Calculations on a C atom (in a molecule with no bond to the surface; bonded to 2 H and 2 C; C-C 1.49 to 1.52 Å) of intact adsorbed butanal on low-cristobalite SiO2 (101) facet terminated by single silanols at 4.9/nm² (surface coverage 0.61 nm⁻²) with PBEsol ΔSCF on r2SCAN+rVV10 geometries (remark: not checked against measurements; at best metastable, as a reacted form is lower) yield a core-level C 1s binding-energy shift (relative to C bonded to 2 H and 2 C in gaseous butanal, 1.50 and 1.52 Å from its heavy neighbours) of 0.07 eV.